{"formula": "HfPtCuIn", "sg": "#129", "xc": "PET-OMat-S (machine-learned potential)", "volume [Å³/atom]": 18.2}